(Ta2O5)0.528(La2O3)0.324(TiO2)0.148 glass by DFT-r2SCAN (remark: a learned potential made the glass) -> static dielectric constant 22.969
(ZnO)0.781(In2O3)0.07(HfO2)0.096(SnO2)0.053 glass by DFT-r2SCAN (remark: a learned potential made the glass) -> static dielectric constant 15.361
In2O3–Ga2O3–ZnO glass (53.4 mol% In2O3, 19 mol% Ga2O3, 27.6 mol% ZnO) by DFT-r2SCAN (remark: a learned potential made the glass) -> static dielectric constant 14.537
amorphous Ge40S21Te21Se18 by DFT-r2SCAN (remark: a learned potential made the glass) -> static dielectric constant 16.220
SiO2–CaO glass (79 mol% SiO2, 21 mol% CaO) by DFT-r2SCAN (remark: a learned potential made the glass) -> static dielectric constant 5.722
amorphous Hf43Ti31Zr26 oxide by DFT-r2SCAN (remark: a learned potential made the glass) -> static dielectric constant 23.442
amorphous Si60N21H19 at 2.172 g/cm³ by DFT-r2SCAN (remark: a learned potential made the glass) -> static dielectric constant 11.484
amorphous Si60Al40 oxide by DFT-r2SCAN (remark: a learned potential made the glass) -> static dielectric constant 4.720
ZnO–In2O3 glass (88.3 mol% ZnO, 11.7 mol% In2O3) by DFT-r2SCAN (remark: a learned potential made the glass) -> static dielectric constant 13.420
Ge8Si21Te52Se19 glass (at.%) by DFT-r2SCAN (remark: a learned potential made the glass) -> static dielectric constant 13.731
GeO2–PbO glass (78 mol% GeO2, 22 mol% PbO) by DFT-r2SCAN (remark: a learned potential made the glass) -> static dielectric constant 8.841
amorphous Hf63Ti27Si10 oxide by DFT-r2SCAN (remark: a learned potential made the glass) -> static dielectric constant 18.365